orthorhombic SrBr$_2$ (Pnma) | diffusion Monte Carlo on cohesion (with LDA's fixed nodes) | diffusion Monte Carlo cohesive energy: 4.04 eV per atom; vs measured: SrBr2 (P4/n): cohesive energy = 263.6 kcal/mol
hexagonal GaSrAsO (P6$_3$mc) | DFT-r2SCAN | net magnetic moment μ: 0.00 μB per atom
β-MoMgO$_4$ | DFT-HSE06 | bulk modulus K at the HSE06 level: 90 GPa | shear modulus (HSE06): 39 GPa | HSE06 Young's modulus: 102 GPa
SnWO4 (Pnna), (121) surface | DFT-r2SCAN | specific surface energy: 0.40 J/m^2
cubic Fe$_{13}$Ge$_3$ (Pm-3m), j: 0.45, double counting: fixed, bands: r2scan, kelvin: 600 | r2SCAN+DMFT at 600 K with J = 0.45 eV and a fixed double counting | relative DMFT spectral weight of the magnetic ions at the poorer gap edge (taken as 0 for no gap or a gap set by a wide band): 0.00 %
SrBe2N2 (I4/mcm) | DFT-r2SCAN | modulus of elasticity in shear: 75 GPa | Young's modulus: 184 GPa
anti-Ruddlesden–Popper Ca$_4$As$_2$O | r2SCAN+rVV10 | bulk modulus B: 64 GPa
rhombohedral Be$_{17}$Nb$_2$ (R-3m) | DFT-r2SCAN | bulk modulus B: 144 GPa; vs measured: bulk modulus = 141 GPa (hR19)
monoclinic ordered Ba$_{0.5}$Ca$_{0.5}$P$_2$O$_6$ (P2$_1$/c) | DFT-HSE06 | calculated E$_g$ (direct): 7.71 eV
tetragonal Pd$_3$SrSi (P4/nmm) | DFT-r2SCAN | net magnetic moment μ: 0.00 μB per atom
orthorhombic LiClO$_4$ (Pnma) | DFT-r2SCAN | modulus of elasticity in shear: 18 GPa | Young's modulus: 45 GPa
Li2CeN2 (P-3m1) | DFT-r2SCAN | modulus of elasticity in shear: 68 GPa | Young's modulus: 171 GPa